Simulation summary

Crystal & Symmetry & System & Method & Remark & Density of states within about 0.4 eV of the Fermi level [states/eV per atom] \\
\hline
ScCu$_{7}$O$_{12}$ & Im$\bar{3}$, No. 204 & - & DFT-PBEsol & - & 0.433 \\
Co$_{2}$NiIr$_{2}$Al$_{5}$ & P1, No. 1 & P1 ordering & DFT-r2SCAN & doubtful: a missing or small moment may come from starting with too little spin, or none & 0.387 \\